{"compound": "V2Te9", "space_group": "C2/c", "system": "(010) facet, terminated by 3 Te, with 2 Te beneath, from the bulk band edges", "method": "r2SCAN+rVV10", "EA [eV]": 4.40}
{"compound": "Pr3SbO7", "space_group": "Cmcm", "system": "(001) facet, terminated by 2 O, with PrSb beneath, from the bulk band edges", "method": "DFT-HSE06", "remark": "4f levels left out", "EA [eV]": 2.03}
{"compound": "BaGeF6", "space_group": "R-3m", "system": "(01-12) facet, F-terminated, with 2 F beneath, from the bulk band edges", "method": "DFT-HSE06", "EA [eV]": 2.00}
{"compound": "Ca4ZrN4", "space_group": "P-1", "system": "(01-1) facet, Ca-terminated, with N and Ca beneath, from the bulk band edges", "method": "DFT-HSE06", "EA [eV]": 0.69}
{"compound": "zircon-type NbBO4", "system": "(112) facet, O-terminated, with O and NbB beneath, from the bulk band edges", "method": "DFT-HSE06", "EA [eV]": 4.64}
{"compound": "C20H32CdN4O6S2", "space_group": "P-1", "system": "(101) facet, terminated by O (out of OH2S), with H, H (out of CH3), CH2 (out of CH3), H2S (out of OH2S) and N beneath, from the bulk band edges", "method": "r2SCAN+rVV10", "EA [eV]": 3.14}
{"compound": "rhombohedral BaCN2", "system": "(11-20) facet, terminated by 2 N, with Ba2C2 beneath, from the bulk band edges", "method": "DFT-r2SCAN", "EA [eV]": 1.75}
{"compound": "TaNS", "space_group": "R-3m", "system": "(0001) facet, S-terminated, with Ta beneath, from the bulk band edges", "method": "r2SCAN+rVV10", "EA [eV]": 5.63}
{"compound": "CaNiCoF6", "space_group": "P42nm", "system": "(100) facet, terminated by 2 F, with F beneath, from the bulk band edges", "method": "r2SCAN+U", "EA [eV]": 3.62}
{"compound": "CuAlSeS", "space_group": "I212121", "system": "(110) facet, CuAlSe2-terminated, with CuAlS2 beneath, from the bulk band edges", "method": "DFT-HSE06", "EA [eV]": 3.57}
{"compound": "grossite (CaAl4O7)", "system": "(110) facet, O-terminated, with Al, a half-occupied layer of O and Al beneath, from the bulk band edges", "method": "DFT-r2SCAN", "EA [eV]": 3.75}
{"compound": "Ruddlesden-Popper NaYTiO4", "space_group": "Pbcm", "system": "(100) facet, Na-terminated, with O beneath, from the bulk band edges", "method": "DFT-r2SCAN", "EA [eV]": 2.08}
{"compound": "DyZnPO", "space_group": "R-3m", "system": "(0001) surface, ending in Zn over P, from the bulk band edges", "method": "DFT-r2SCAN", "remark": "4f levels left out", "EA [eV]": 2.85}
{"compound": "CaSeO3", "space_group": "P21/c", "system": "(10-1) facet, O-terminated, with O and CaO beneath, from the bulk band edges", "method": "DFT-r2SCAN", "EA [eV]": 2.08}
{"compound": "Sr2CeO4", "space_group": "Pbam", "system": "(110) facet, Sr-terminated, with O beneath, from the bulk band edges", "method": "DFT-HSE06", "EA [eV]": 0.40}
{"compound": "BaSr3Co4O12", "space_group": "P1", "system": "(01-1) surface, ending in 2 Sr over 2 O, from the bulk band edges", "method": "r2SCAN+U", "EA [eV]": 3.15}
{"compound": "CsYMo2O8", "space_group": "P2/c", "system": "(101) facet, O-terminated, with O and 2 O beneath, from the bulk band edges", "method": "DFT-HSE06", "EA [eV]": 3.58}
{"compound": "Zn4MnTe5", "space_group": "Cm", "system": "(30-2) facet, Zn4MnTe5-terminated, with Zn4MnTe5 beneath, from the bulk band edges", "method": "DFT-HSE06", "EA [eV]": 3.25}
{"compound": "KMnO4", "space_group": "Pnma", "system": "(001) facet, O-terminated, with O and K beneath, from the bulk band edges", "method": "DFT-HSE06", "EA [eV]": 5.25}
{"compound": "NdP5", "space_group": "P21/m", "system": "(110) facet, NdP-terminated, with P beneath, from the bulk band edges", "method": "DFT-r2SCAN", "remark": "4f levels left out", "EA [eV]": 4.27}
{"compound": "Al2WO6", "space_group": "P42/mnm", "system": "(101) surface, ending in O over Al, O, O and W, from the bulk band edges", "method": "DFT-HSE06", "EA [eV]": 4.67}
{"compound": "C3H4KN7O", "space_group": "P21", "system": "(100) facet, terminated by 2 H, with CN (out of CH2N), a half-occupied layer of N4O2, C, 2 H (out of CH2N) and C beneath, from the bulk band edges", "method": "DFT-HSE06", "EA [eV]": 1.35}
{"compound": "TlPbI3", "space_group": "Cmcm", "system": "(011) facet, I-terminated, with I and I beneath, from the bulk band edges", "method": "DFT-HSE06", "EA [eV]": 3.83}
{"compound": "ordered Cd0.25Zn0.75Se", "space_group": "Amm2", "system": "(001) facet, terminated by a half-occupied layer of Zn, with 2 Se beneath, from the bulk band edges", "method": "DFT-HSE06", "EA [eV]": 3.77}